Relaxed structures from a DFT study of Zn on Ga's site next to a vacancy of Ga in GaN (P63mc)

They can include metastable forms and reference structures, such as a clean host or a free molecule. Learned potentials proposed many of the starting structures, and made any amorphous part.

A periodic cell (Ga76N78Zn, charge -3, net moment 1 μB), relaxed in HSE06:
155
Lattice="11.1438 -2.7574 5.1846 -1.592 -8.2721 10.3692 6.3679 -5.5148 -10.3692" pbc="T T T"
N 7.959 -6.446 -8.407
Ga 6.37 -7.345 -7.778
N 6.364 -7.356 -5.825
N 9.547 -7.354 -5.82
N 12.725 -7.359 -5.822
N 4.763 -4.601 -5.804
Ga 6.372 -9.193 -5.185
Ga 9.556 -9.189 -5.183
Ga 4.776 -6.436 -5.176
Ga 7.955 -6.438 -5.169
Ga 11.142 -6.434 -5.182
N 6.363 -9.191 -3.258
N 9.565 -9.194 -3.25
N 12.739 -9.192 -3.231
N 15.917 -9.193 -3.229
N 4.776 -6.438 -3.223
N 7.96 -6.449 -3.215
N 11.141 -6.441 -3.223
N 3.181 -3.679 -3.225
N 6.363 -3.676 -3.222
Ga 4.784 -10.104 -2.576
Ga 11.137 -10.116 -2.588
Ga 14.33 -10.11 -2.593
Ga 6.37 -7.375 -2.569
Ga 9.551 -7.374 -2.571
Ga 12.735 -7.354 -2.591
Ga 15.931 -7.345 -2.587
Ga 4.778 -4.599 -2.588
Ga 7.963 -4.6 -2.604
Ga 7.959 -10.11 -2.538
N 6.191 -13.013 -0.746
N 4.771 -10.019 -0.665
N 7.951 -9.936 -0.697
N 11.152 -4.587 -0.651
N 11.151 -10.109 -0.639
N 14.331 -10.107 -0.638
N 12.741 -7.352 -0.634
N 3.166 -7.333 -0.636
N 6.351 -7.31 -0.627
N 9.581 -7.333 -0.626
N 4.773 -4.593 -0.634
N 7.974 -4.603 -0.643
N 3.195 -1.858 -0.639
Ga 11.092 -11.968 -0.01
Zn 4.777 -11.897 0.039
Ga 14.333 -11.949 0.002
Ga 3.199 -9.189 -0.009
Ga 6.39 -9.214 -0.014
Ga 9.512 -9.229 -0.01
Ga 12.725 -9.199 0
Ga 7.967 -6.45 -0.011
Ga 4.77 -6.432 -0.001
Ga 11.149 -6.426 0
Ga 14.327 -6.435 0.005
Ga 3.189 -3.676 0
Ga 6.38 -3.69 -0.003
Ga 1.621 -0.94 0.02
N 14.326 -11.945 1.949
N 9.559 -3.679 1.945
N 9.558 -14.721 1.958
N 11.148 -11.951 1.958
N 4.764 -11.948 2.05
N 3.182 -9.187 1.954
N 6.36 -9.181 1.959
N 9.554 -9.188 1.958
N 12.733 -9.191 1.957
N 1.589 -6.43 1.951
N 4.772 -6.429 1.956
N 7.963 -6.433 1.954
N 11.147 -6.428 1.959
N 3.185 -3.677 1.954
N 6.376 -3.684 1.956
N 7.947 -11.962 2.152
Ga 9.513 -12.853 2.556
Ga 12.73 -12.866 2.585
Ga 6.38 -12.843 2.584
Ga 7.95 -10.155 2.55
Ga 4.786 -10.121 2.594
Ga 11.129 -10.121 2.583
Ga 14.325 -10.115 2.596
Ga 3.184 -7.356 2.587
Ga 6.369 -7.364 2.583
Ga 9.551 -7.364 2.583
Ga 12.733 -7.354 2.593
Ga 1.593 -4.592 2.588
Ga 4.78 -4.594 2.589
Ga 7.97 -4.598 2.593
Ga 11.153 -4.586 2.594
Ga 3.19 -1.827 2.594
Ga 6.369 -1.834 2.589
N 14.269 -15.656 4.522
N 12.739 -12.866 4.546
N 1.596 -10.114 4.536
N 11.138 -10.111 4.548
N 3.184 -7.35 4.537
N 9.551 -7.353 4.546
N 12.731 -7.351 4.549
N 6.364 -7.349 4.543
N 1.598 -4.593 4.534
N 4.779 -4.593 4.538
N 7.96 -4.608 4.548
N 11.143 -4.605 4.548
N 6.344 -12.891 4.591
N 9.574 -12.884 4.567
N 4.774 -10.101 4.563
N 7.953 -10.084 4.566
Ga 7.958 -11.951 5.12
Ga 12.744 -14.714 5.175
Ga 11.145 -11.958 5.179
Ga 4.774 -11.95 5.183
Ga 3.185 -9.19 5.187
Ga 6.367 -9.188 5.19
Ga 9.54 -9.195 5.178
Ga 12.724 -9.19 5.18
Ga 1.599 -6.427 5.188
Ga 4.776 -6.432 5.183
Ga 7.955 -6.439 5.182
Ga 11.137 -6.433 5.181
Ga 6.373 -3.677 5.182
Ga 9.556 -3.658 5.178
N 12.73 -14.709 7.139
N 7.959 -11.949 7.12
N 11.147 -11.946 7.141
N 3.175 -9.199 7.122
N 6.359 -9.186 7.149
N 9.552 -9.19 7.139
N 1.603 -6.427 7.121
N 4.78 -6.426 7.118
N 7.957 -6.436 7.137
N 11.141 -6.435 7.136
Ga 0.024 -7.338 7.744
Ga 9.545 -12.868 7.76
Ga 12.743 -12.871 7.767
Ga 1.594 -10.103 7.779
Ga 4.762 -10.104 7.791
Ga 7.952 -10.116 7.764
Ga 11.143 -10.109 7.774
Ga 3.181 -7.35 7.831
Ga 9.548 -7.353 7.774
Ga 6.351 -7.347 7.793
N 4.793 -10.149 9.738
N 7.963 -10.111 9.721
N 11.149 -10.105 9.724
N 3.322 -7.448 9.674
N 9.561 -7.351 9.719
N 6.399 -7.345 9.736
Ga 7.964 -11.947 10.361
Ga 11.15 -11.948 10.353
Ga 3.19 -9.157 10.362
Ga 6.359 -9.185 10.357
Ga 9.548 -9.187 10.363
N 11.148 -11.957 12.294
N 6.369 -9.191 12.313
N 9.55 -9.185 12.303
Ga 7.966 -10.104 12.975

A periodic cell (Ga76N78Zn, charge -1, net moment 3 μB), relaxed in HSE06:
155
Lattice="11.1438 -2.7574 5.1846 -1.592 -8.2721 10.3692 6.3679 -5.5148 -10.3692" pbc="T T T"
N 7.965 -6.433 -8.419
Ga 6.38 -7.358 -7.779
N 6.376 -7.355 -5.824
N 9.557 -7.346 -5.825
N 12.736 -7.349 -5.836
N 4.794 -4.612 -5.818
Ga 6.373 -9.196 -5.187
Ga 9.556 -9.184 -5.184
Ga 4.784 -6.445 -5.182
Ga 7.963 -6.432 -5.184
Ga 11.147 -6.43 -5.192
N 14.33 -6.666 -3.309
N 6.368 -9.191 -3.231
N 9.55 -9.191 -3.228
N 12.73 -9.192 -3.229
N 15.929 -9.198 -3.227
N 4.778 -6.438 -3.23
N 7.956 -6.434 -3.229
N 11.133 -6.441 -3.24
N 3.185 -3.691 -3.221
N 6.363 -3.677 -3.227
Ga 4.775 -10.112 -2.59
Ga 7.956 -10.114 -2.591
Ga 11.137 -10.115 -2.592
Ga 14.329 -10.103 -2.592
Ga 6.366 -7.357 -2.586
Ga 9.542 -7.357 -2.585
Ga 12.693 -7.357 -2.566
Ga 15.968 -7.358 -2.572
Ga 4.774 -4.6 -2.586
Ga 7.95 -4.595 -2.586
N 11.067 -4.637 -0.655
N 6.369 -12.861 -0.628
N 4.773 -10.112 -0.644
N 7.956 -10.112 -0.637
N 11.141 -10.112 -0.638
N 14.326 -10.103 -0.639
N 3.181 -7.353 -0.645
N 6.363 -7.356 -0.634
N 9.543 -7.366 -0.635
N 12.726 -7.357 -0.631
N 4.772 -4.601 -0.634
N 7.939 -4.597 -0.636
N 3.192 -1.843 -0.634
Ga 11.143 -11.951 -0.003
Ga 4.779 -11.942 0
Ga 7.957 -11.948 -0.002
Ga 14.326 -11.942 -0.001
Ga 6.358 -9.196 0.01
Ga 9.544 -9.195 0
Ga 12.732 -9.193 0.002
Ga 14.336 -6.47 0.002
Ga 4.768 -6.441 0.013
Ga 7.955 -6.435 0.002
Ga 11.133 -6.422 0.009
Ga 3.184 -3.675 0
Ga 6.36 -3.679 0.002
Ga 9.549 -3.684 -0.003
Ga 1.595 -0.919 -0.015
Ga 3.182 -9.192 0.055
N 9.555 -14.705 1.948
N 3.255 -9.155 1.937
N 1.604 -6.422 1.946
N 4.789 -11.948 1.956
N 7.967 -11.948 1.953
N 11.148 -11.947 1.951
N 14.329 -11.945 1.95
N 6.384 -9.197 1.96
N 9.556 -9.191 1.953
N 12.739 -9.19 1.951
N 4.778 -6.421 1.963
N 7.958 -6.433 1.957
N 11.141 -6.437 1.962
N 3.188 -3.671 1.956
N 6.369 -3.673 1.955
N 9.548 -3.678 1.955
Ga 6.376 -12.865 2.589
Ga 9.554 -12.868 2.582
Ga 12.743 -12.864 2.585
Ga 4.744 -10.097 2.591
Ga 7.964 -10.109 2.592
Ga 11.147 -10.104 2.584
Ga 14.329 -10.111 2.598
Ga 3.173 -7.394 2.592
Ga 6.36 -7.358 2.588
Ga 9.551 -7.351 2.593
Ga 12.733 -7.351 2.596
Ga 1.603 -4.596 2.597
Ga 4.777 -4.595 2.594
Ga 7.961 -4.594 2.592
Ga 11.156 -4.588 2.592
Ga 3.187 -1.835 2.588
Ga 6.37 -1.837 2.581
N 14.336 -15.624 4.534
N 6.372 -12.868 4.545
N 9.552 -12.869 4.531
N 12.739 -12.863 4.542
N 7.974 -10.111 4.546
N 11.151 -10.101 4.531
N 9.552 -7.35 4.547
N 12.734 -7.35 4.549
N 6.373 -7.349 4.548
N 1.606 -4.581 4.55
N 7.961 -4.589 4.549
N 4.805 -10.112 4.551
N 3.193 -7.34 4.552
N 4.782 -4.586 4.551
N 11.138 -4.598 4.559
N 1.638 -10.136 4.766
Ga 12.743 -14.693 5.142
Ga 11.154 -11.947 5.144
Ga 4.782 -11.942 5.188
Ga 7.964 -11.948 5.181
Ga 3.222 -9.177 5.175
Ga 6.383 -9.19 5.183
Ga 9.56 -9.189 5.184
Ga 12.743 -9.191 5.185
Ga 1.589 -6.434 5.185
Ga 4.778 -6.429 5.18
Ga 7.961 -6.43 5.183
Ga 11.144 -6.433 5.187
Ga 6.371 -3.668 5.184
Ga 9.555 -3.672 5.185
N 7.942 -11.946 7.131
N 10.923 -11.82 7.055
N 3.198 -9.186 7.148
N 6.374 -9.189 7.14
N 9.544 -9.173 7.131
N 1.594 -6.431 7.144
N 4.778 -6.432 7.139
N 7.958 -6.424 7.138
N 11.149 -6.436 7.143
Ga 9.509 -12.896 7.815
Ga 1.585 -10.104 7.763
Ga 4.78 -10.108 7.778
Ga 7.966 -10.109 7.778
Ga 11.161 -10.057 7.809
Ga 0.001 -7.365 7.773
Ga 3.182 -7.352 7.774
Ga 6.369 -7.351 7.774
Ga 9.55 -7.343 7.78
N 4.78 -10.11 9.734
N 7.961 -10.109 9.731
N 11.146 -10.02 9.711
N 3.185 -7.351 9.732
N 6.368 -7.351 9.73
N 9.543 -7.332 9.731
Zn 11.109 -11.923 10.351
Ga 3.184 -9.193 10.362
Ga 6.374 -9.192 10.365
Ga 9.562 -9.185 10.363
N 6.372 -9.188 12.321
N 9.554 -9.186 12.32
N 11.142 -11.948 12.395
Ga 7.971 -10.113 12.949

A periodic cell (Ga76N78Zn, charge +1, net moment 1 μB), relaxed in HSE06:
155
Lattice="11.1438 -2.7574 5.1846 -1.592 -8.2721 10.3692 6.3679 -5.5148 -10.3692" pbc="T T T"
N 7.963 -6.44 -8.414
Ga 6.363 -7.349 -7.786
N 9.551 -7.359 -5.829
N 6.367 -7.343 -5.826
N 12.735 -7.347 -5.798
N 4.76 -4.582 -5.818
Ga 6.37 -9.173 -5.179
Ga 4.775 -6.428 -5.189
Ga 7.964 -6.441 -5.21
Ga 11.139 -6.445 -5.203
N 6.374 -9.181 -3.224
N 9.547 -9.224 -3.241
N 12.726 -9.184 -3.223
N 15.92 -9.185 -3.236
N 4.783 -6.435 -3.238
N 7.979 -6.43 -3.234
N 11.117 -6.434 -3.227
N 3.186 -3.679 -3.23
N 6.389 -3.678 -3.209
Ga 8.027 -4.558 -2.763
Ga 4.772 -10.098 -2.587
Ga 7.952 -10.122 -2.588
Ga 11.148 -10.126 -2.596
Ga 14.329 -10.101 -2.602
Ga 9.546 -7.41 -2.601
Ga 15.915 -7.353 -2.598
Ga 6.373 -7.339 -2.599
Ga 12.724 -7.348 -2.6
Ga 4.781 -4.607 -2.582
N 8.937 -4.96 -0.931
N 10.169 -4.956 -0.927
N 4.735 -4.634 -0.665
N 6.355 -12.882 -0.623
N 7.935 -10.151 -0.638
N 4.778 -10.098 -0.635
N 11.166 -10.149 -0.642
N 14.328 -10.094 -0.643
N 9.547 -7.545 -0.645
N 3.192 -7.359 -0.636
N 6.404 -7.314 -0.641
N 12.697 -7.316 -0.637
N 3.189 -1.846 -0.626
Ga 7.943 -11.974 0.009
Ga 11.157 -11.973 0.002
Ga 4.763 -11.944 0.001
Ga 14.329 -11.936 0.001
Ga 9.553 -9.321 0.014
Ga 3.182 -9.189 0.001
Ga 6.367 -9.188 -0.008
Ga 12.733 -9.199 -0.002
Ga 4.782 -6.425 0.006
Ga 14.31 -6.442 0.015
Ga 3.171 -3.697 0
Ga 1.584 -0.937 0.004
Ga 8.042 -6.578 0.055
Ga 11.051 -6.591 0.054
Zn 6.118 -3.518 0.128
N 6.362 -9.18 1.942
N 9.559 -14.715 1.955
N 7.958 -11.955 1.962
N 11.15 -11.955 1.956
N 4.77 -11.944 1.956
N 14.328 -11.942 1.956
N 3.169 -9.192 1.96
N 9.561 -9.207 1.959
N 12.738 -9.188 1.951
N 1.59 -6.438 1.956
N 4.774 -6.437 1.956
N 7.973 -6.437 1.955
N 11.14 -6.438 1.955
N 3.188 -3.687 1.954
N 6.374 -3.685 2.04
N 9.557 -3.664 2.008
Ga 6.356 -12.876 2.575
Ga 9.561 -12.878 2.578
Ga 12.743 -12.871 2.601
Ga 4.774 -10.108 2.577
Ga 7.954 -10.103 2.567
Ga 11.154 -10.121 2.595
Ga 14.334 -10.107 2.594
Ga 3.186 -7.351 2.588
Ga 9.551 -7.366 2.614
Ga 12.738 -7.355 2.6
Ga 6.367 -7.341 2.59
Ga 1.591 -4.59 2.582
Ga 4.787 -4.602 2.612
Ga 8.005 -4.558 2.573
Ga 11.081 -4.574 2.571
Ga 3.189 -1.847 2.58
Ga 6.382 -1.846 2.617
N 6.355 -12.87 4.533
N 9.554 -12.872 4.538
N 1.582 -10.111 4.543
N 4.781 -10.115 4.536
N 7.961 -10.077 4.508
N 3.18 -7.355 4.547
N 12.721 -7.36 4.547
N 6.367 -7.343 4.537
N 9.55 -7.348 4.55
N 1.587 -4.582 4.539
N 11.155 -4.605 4.546
N 14.325 -15.606 4.561
N 12.732 -12.864 4.561
N 11.15 -10.115 4.552
N 4.769 -4.602 4.564
N 7.957 -4.602 4.563
Ga 7.955 -11.916 5.067
Ga 12.739 -14.707 5.191
Ga 4.768 -11.949 5.175
Ga 11.143 -11.95 5.172
Ga 3.231 -9.186 5.186
Ga 6.371 -9.175 5.16
Ga 9.561 -9.181 5.165
Ga 12.745 -9.195 5.182
Ga 1.626 -6.386 5.188
Ga 4.783 -6.433 5.189
Ga 7.958 -6.423 5.188
Ga 11.14 -6.427 5.186
Ga 3.189 -3.68 5.179
Ga 6.374 -3.683 5.181
Ga 9.553 -3.673 5.158
N 7.955 -11.864 6.996
N 3.178 -9.199 7.13
N 6.359 -9.172 7.104
N 9.565 -9.171 7.118
N 1.584 -6.447 7.135
N 4.773 -6.446 7.139
N 7.959 -6.431 7.145
N 11.144 -6.43 7.14
N 12.723 -14.701 7.154
N 11.11 -11.953 7.172
Ga 9.467 -12.837 7.6
Ga 7.958 -10.072 7.694
Ga 12.725 -12.87 7.764
Ga 1.611 -10.134 7.81
Ga 4.788 -10.094 7.782
Ga 11.138 -10.096 7.757
Ga 3.184 -7.358 7.782
Ga -0.016 -7.332 7.814
Ga 6.37 -7.349 7.78
Ga 9.554 -7.338 7.778
N 7.967 -9.869 9.627
N 11.14 -10.094 9.723
N 4.787 -10.041 9.699
N 3.176 -7.346 9.732
N 6.384 -7.348 9.732
N 9.562 -7.338 9.735
Ga 3.185 -9.177 10.369
Ga 6.334 -9.183 10.405
Ga 9.574 -9.161 10.412
Ga 11.441 -11.757 10.512
N 11.153 -11.951 12.342
N 6.368 -9.186 12.339
N 9.556 -9.18 12.338
Ga 7.956 -10.153 12.946

A periodic cell (Ga76N78Zn), relaxed in HSE06:
155
Lattice="11.1438 -2.7574 5.1846 -1.592 -8.2721 10.3692 6.3679 -5.5148 -10.3692" pbc="T T T"
N 7.966 -6.439 -8.414
Ga 6.364 -7.35 -7.788
N 9.554 -7.356 -5.83
N 6.373 -7.336 -5.827
N 12.735 -7.347 -5.804
N 4.76 -4.58 -5.822
Ga 6.366 -9.175 -5.184
Ga 4.776 -6.429 -5.193
Ga 7.966 -6.434 -5.21
Ga 11.142 -6.44 -5.206
N 6.376 -9.177 -3.224
N 9.548 -9.22 -3.243
N 12.725 -9.181 -3.222
N 15.921 -9.186 -3.241
N 4.784 -6.433 -3.241
N 7.981 -6.424 -3.235
N 11.118 -6.429 -3.23
N 3.188 -3.68 -3.232
N 6.39 -3.678 -3.212
Ga 8.04 -4.542 -2.76
Ga 4.771 -10.11 -2.606
Ga 7.952 -10.121 -2.594
Ga 11.149 -10.127 -2.596
Ga 14.33 -10.106 -2.605
Ga 9.547 -7.405 -2.604
Ga 15.915 -7.355 -2.604
Ga 6.376 -7.337 -2.603
Ga 12.722 -7.344 -2.602
Ga 4.786 -4.604 -2.583
N 8.938 -4.968 -0.934
N 10.168 -4.965 -0.931
N 4.741 -4.632 -0.665
N 6.354 -12.883 -0.632
N 7.933 -10.15 -0.642
N 4.777 -10.099 -0.645
N 11.162 -10.145 -0.643
N 14.329 -10.091 -0.645
N 9.546 -7.547 -0.647
N 3.194 -7.359 -0.64
N 6.405 -7.313 -0.644
N 12.696 -7.314 -0.639
N 3.195 -1.844 -0.629
Ga 7.941 -11.976 0.001
Ga 11.163 -11.977 -0.002
Ga 4.76 -11.947 -0.009
Ga 14.329 -11.95 -0.013
Ga 9.552 -9.321 0.011
Ga 6.364 -9.189 -0.016
Ga 12.733 -9.201 -0.006
Ga 4.783 -6.423 0.003
Ga 14.31 -6.439 0.012
Ga 3.177 -3.694 -0.003
Ga 1.59 -0.937 0.003
Ga 8.043 -6.575 0.054
Ga 11.049 -6.589 0.053
Zn 6.135 -3.506 0.12
N 4.771 -11.945 1.949
N 14.328 -11.943 1.949
N 6.36 -9.183 1.934
N 12.739 -9.191 1.948
N 9.561 -14.715 1.951
N 7.957 -11.955 1.954
N 11.148 -11.955 1.953
N 3.168 -9.192 1.954
N 9.561 -9.209 1.956
N 1.593 -6.438 1.952
N 4.774 -6.438 1.954
N 7.97 -6.445 1.955
N 11.143 -6.447 1.955
N 3.189 -3.686 1.952
N 6.375 -3.689 2.037
N 9.556 -3.692 2.066
Ga 6.357 -12.874 2.572
Ga 9.561 -12.878 2.573
Ga 12.745 -12.884 2.582
Ga 4.772 -10.11 2.573
Ga 7.954 -10.104 2.562
Ga 11.154 -10.124 2.593
Ga 14.335 -10.113 2.588
Ga 3.185 -7.351 2.586
Ga 9.551 -7.369 2.615
Ga 12.742 -7.359 2.599
Ga 6.365 -7.346 2.59
Ga 1.591 -4.591 2.582
Ga 4.789 -4.601 2.609
Ga 8.001 -4.568 2.586
Ga 11.088 -4.583 2.582
Ga 3.193 -1.845 2.578
Ga 6.394 -1.843 2.602
N 6.357 -12.865 4.528
N 9.554 -12.869 4.531
N 1.576 -10.109 4.541
N 4.779 -10.115 4.53
N 7.961 -10.074 4.496
N 11.15 -10.115 4.547
N 3.18 -7.352 4.544
N 12.726 -7.361 4.545
N 6.366 -7.347 4.534
N 9.551 -7.35 4.548
N 1.593 -4.577 4.538
N 14.324 -15.607 4.555
N 12.732 -12.865 4.553
N 4.769 -4.602 4.561
N 7.949 -4.61 4.576
N 11.165 -4.613 4.557
Ga 7.956 -11.907 5.075
Ga 9.554 -3.675 5.143
Ga 12.742 -14.708 5.182
Ga 4.77 -11.947 5.174
Ga 11.143 -11.95 5.168
Ga 14.325 -11.949 5.176
Ga 3.228 -9.184 5.183
Ga 6.375 -9.179 5.169
Ga 9.556 -9.185 5.174
Ga 12.745 -9.197 5.18
Ga 1.614 -6.385 5.183
Ga 4.783 -6.434 5.189
Ga 7.957 -6.43 5.196
Ga 11.141 -6.433 5.192
Ga 3.189 -3.679 5.177
Ga 6.372 -3.682 5.182
N 7.955 -11.85 6.988
N 12.723 -14.7 7.15
N 3.177 -9.198 7.125
N 6.357 -9.173 7.096
N 9.57 -9.171 7.11
N 1.584 -6.446 7.132
N 4.773 -6.444 7.137
N 7.959 -6.435 7.147
N 11.145 -6.432 7.142
N 11.11 -11.953 7.167
Ga 9.456 -12.822 7.602
Ga 12.722 -12.868 7.761
Ga 1.612 -10.13 7.805
Ga 4.796 -10.089 7.782
Ga 7.96 -10.054 7.798
Ga 11.131 -10.092 7.758
Ga 3.184 -7.356 7.777
Ga 6.372 -7.36 7.792
Ga -0.026 -7.329 7.798
Ga 9.553 -7.349 7.79
N 11.146 -10.083 9.718
N 4.791 -10.031 9.694
N 7.971 -10.004 9.656
N 3.173 -7.342 9.728
N 6.372 -7.338 9.734
N 9.575 -7.326 9.739
Ga 3.202 -9.174 10.363
Ga 6.423 -9.229 10.353
Ga 9.486 -9.203 10.362
Ga 11.428 -11.747 10.502
N 11.152 -11.954 12.337
N 6.372 -9.19 12.323
N 9.553 -9.183 12.322
Ga 7.956 -10.164 12.918

A periodic cell (Ga76N78Zn, charge -1, net moment 1 μB), relaxed in HSE06:
155
Lattice="11.1438 -2.7574 5.1846 -1.592 -8.2721 10.3692 6.3679 -5.5148 -10.3692" pbc="T T T"
N 7.965 -6.439 -8.418
Ga 6.362 -7.351 -7.792
N 9.553 -7.36 -5.84
N 6.372 -7.334 -5.833
N 12.738 -7.35 -5.81
N 4.766 -4.577 -5.817
Ga 6.369 -9.169 -5.183
Ga 4.776 -6.428 -5.193
Ga 7.968 -6.432 -5.205
Ga 11.141 -6.442 -5.203
N 7.98 -6.434 -3.254
N 11.124 -6.444 -3.255
N 6.377 -9.177 -3.224
N 9.548 -9.219 -3.243
N 12.726 -9.186 -3.222
N 15.92 -9.185 -3.245
N 4.784 -6.435 -3.24
N 3.191 -3.683 -3.232
N 6.414 -3.695 -3.193
Ga 8.079 -4.569 -2.652
Ga 4.774 -10.104 -2.602
Ga 7.955 -10.118 -2.593
Ga 11.145 -10.125 -2.595
Ga 14.33 -10.106 -2.606
Ga 9.549 -7.388 -2.591
Ga 15.916 -7.354 -2.601
Ga 6.388 -7.331 -2.602
Ga 12.714 -7.345 -2.602
Ga 4.797 -4.603 -2.583
N 8.899 -4.912 -0.873
N 10.256 -4.919 -0.877
N 4.75 -4.629 -0.663
N 6.352 -12.884 -0.634
N 7.932 -10.152 -0.642
N 4.782 -10.09 -0.641
N 11.159 -10.146 -0.643
N 14.325 -10.086 -0.644
N 9.549 -7.556 -0.648
N 3.196 -7.358 -0.638
N 6.418 -7.301 -0.643
N 12.691 -7.311 -0.639
N 3.193 -1.845 -0.634
Ga 7.94 -11.974 -0.002
Ga 11.158 -11.972 -0.002
Ga 4.763 -11.94 -0.006
Ga 14.326 -11.944 -0.012
Ga 9.551 -9.309 0.012
Ga 6.375 -9.17 -0.016
Ga 12.723 -9.187 -0.009
Ga 8.08 -6.493 0.011
Ga 11.028 -6.515 0.008
Ga 4.794 -6.423 -0.001
Ga 14.304 -6.442 0.008
Ga 3.182 -3.697 -0.009
Ga 1.589 -0.939 0
Zn 6.182 -3.522 0.106
N 9.559 -14.716 1.947
N 7.956 -11.956 1.949
N 6.359 -9.184 1.937
N 12.737 -9.192 1.949
N 7.972 -6.441 1.943
N 11.142 -6.445 1.942
N 3.187 -3.69 1.948
N 11.145 -11.954 1.953
N 4.773 -11.944 1.951
N 14.326 -11.941 1.952
N 3.165 -9.196 1.959
N 9.559 -9.213 1.96
N 1.589 -6.443 1.954
N 4.774 -6.44 1.953
N 6.374 -3.689 2.035
N 9.554 -3.679 2.119
Ga 6.359 -12.874 2.576
Ga 9.558 -12.879 2.574
Ga 12.74 -12.879 2.589
Ga 4.772 -10.111 2.58
Ga 7.953 -10.107 2.567
Ga 11.151 -10.125 2.597
Ga 14.335 -10.109 2.588
Ga 3.185 -7.353 2.587
Ga 9.552 -7.364 2.597
Ga 12.733 -7.355 2.588
Ga 6.377 -7.342 2.579
Ga 1.589 -4.595 2.583
Ga 4.789 -4.601 2.604
Ga 7.999 -4.573 2.581
Ga 11.085 -4.59 2.576
Ga 3.192 -1.847 2.576
Ga 6.393 -1.845 2.599
N 6.361 -12.866 4.523
N 9.551 -12.873 4.524
N 1.557 -10.107 4.546
N 4.772 -10.12 4.538
N 7.958 -10.083 4.501
N 3.178 -7.355 4.545
N 9.551 -7.353 4.541
N 12.727 -7.364 4.542
N 6.366 -7.35 4.53
N 1.591 -4.583 4.539
N 14.325 -15.596 4.565
N 12.726 -12.861 4.559
N 11.148 -10.122 4.552
N 4.767 -4.604 4.558
N 7.945 -4.613 4.579
N 11.167 -4.617 4.56
Ga 7.957 -11.919 5.102
Ga 9.553 -3.674 5.131
Ga 12.738 -14.706 5.188
Ga 4.784 -11.956 5.198
Ga 11.127 -11.958 5.189
Ga 14.324 -11.948 5.18
Ga 3.211 -9.19 5.185
Ga 6.371 -9.183 5.17
Ga 9.552 -9.187 5.173
Ga 12.743 -9.199 5.18
Ga 1.606 -6.396 5.184
Ga 4.783 -6.437 5.187
Ga 7.957 -6.433 5.194
Ga 11.141 -6.437 5.188
Ga 3.188 -3.677 5.18
Ga 6.37 -3.682 5.182
N 7.962 -11.863 7.001
N 3.178 -9.203 7.127
N 6.357 -9.175 7.096
N 9.568 -9.173 7.108
N 1.584 -6.447 7.133
N 4.774 -6.446 7.135
N 7.96 -6.437 7.147
N 11.144 -6.435 7.141
N 12.724 -14.703 7.154
N 11.092 -11.968 7.18
Ga 9.431 -12.854 7.703
Ga 12.71 -12.869 7.765
Ga 1.607 -10.131 7.797
Ga 4.801 -10.102 7.783
Ga 7.96 -10.073 7.8
Ga 11.123 -10.105 7.758
Ga 3.185 -7.36 7.775
Ga 6.372 -7.364 7.793
Ga 9.551 -7.354 7.792
Ga -0.027 -7.332 7.794
N 11.139 -10.084 9.72
N 4.792 -10.029 9.695
N 7.969 -9.96 9.651
N 3.171 -7.344 9.726
N 6.367 -7.328 9.734
N 9.577 -7.315 9.74
Ga 3.202 -9.179 10.36
Ga 6.419 -9.22 10.354
Ga 9.487 -9.193 10.363
Ga 11.351 -11.775 10.482
N 11.146 -11.955 12.335
N 6.369 -9.183 12.326
N 9.553 -9.176 12.326
Ga 7.955 -10.151 12.927
